Calculated properties

PBEsol+DMFT gives Li4Mn2Br7Cl in Imm2 (far pair) a max. long-lived d moment (PM state) of 4.871 μ_B and an instantaneous d-shell moment (maximum over sites) of 4.883 μ_B.

PBEsol+DMFT gives hexagonal SnMn3 in P6_3/mmc, No. 194 a max. long-lived d moment (PM state) of 3.479 μ_B and an instantaneous d-shell moment (maximum over sites) of 3.639 μ_B.

PBEsol+DMFT gives Li substituting for Ti in rock-salt TiN in Fm-3m (1 in 16) a max. long-lived d moment (PM state) of 0.094 μ_B and an instantaneous d-shell moment (maximum over sites) of 1.413 μ_B.

PBEsol+DMFT gives a two-dimensional (2D) nanosheet of MnGeS4 in C2/m, No. 12 (thickness 1 layer) a max. long-lived d moment (PM state) of 2.994 μ_B and an instantaneous d-shell moment (maximum over sites) of 3.249 μ_B.